Task: estimate the HSE06@PBE result for Al2InN3 (Cmc21) (-1.5% biaxial strain in the (001) plane).
Answer: calculated band gap 3.4 eV

Q: What does HSE06@PBE give for Ca₃GeS (#74) (uniaxial strain ∥ [010]: -3%)?
A: The calculated band gap is 1.0 eV.